LAK on r²SCAN geometries predicts that a Ga atom (neighbours O at 1.83, 1.85, 1.88 and 1.90 Å; nearest metal In at 3.02 Å; 4.47 Å from the defect) at an O vacancy (charge +1; the missing O was bonded to 2 In and 2 Ga; nearest metals In at 2.0 Å, Ga at 2.1 Å, Ga at 2.3 Å, In at 2.6 Å and Zn at 2.9 Å) in amorphous InGaZnO4 (remark: a learned potential made the glass; it may ionize in a larger cell; this form is never the stable one in HSE06) has a local s spin magnetization inside the PAW sphere of 0.008 electrons, a p-projected spin density integrated over the atomic PAW sphere of 0.008 electrons and a d spin density integrated over the atom's PAW sphere of 0.002 electrons.